Within hybrid DFT (HSE06), the Y(Al)–Y(Al) complex in aluminum nitride (charge -1, spin 1/2, about Cs symmetry, nucleus: Al with 4 N at 1.86 to 1.94 Å, 3.08 Å from the atom with the most spin) (remark: the sign means little, as η is near 1) is found to have a ²⁷Al nuclear quadrupole coupling constant (NQCC) of -4.25 MHz and a quadrupole asymmetry parameter of 0.92.
The N(O)–Zn(Al) complex in sapphire (alumina) (charge -1, spin 1/2, about C1 symmetry, nucleus: Al with 5 O at 1.87 to 1.98 Å and 1 N at 1.88 Å, 1.88 Å from the atom with the most spin) was studied in DD-PBE0 on HSE06 geometries, where its ²⁷Al nuclear quadrupole coupling constant (NQCC) equals -6.20 MHz and its N↑ − N↓ in the atom's Voronoi cell equals 0.002 electrons.
The Al(Hf)–Al(Hf) complex in hafnium oxide (Pca21, orthorhombic) (charge -1, spin 1/2, about C1 symmetry, nucleus: Al with 6 O at 1.86 to 2.03 Å, part of the defect, 1.86 Å from the atom with the most spin) was studied in PBEsol on HSE06 geometries (remark: this charge is never the stable one; the electron may be partly the host's own), where its ²⁷Al nuclear quadrupole coupling constant (NQCC) equals -6.68 MHz and its N↑ − N↓ in the atom's Voronoi cell equals -0.007 electrons.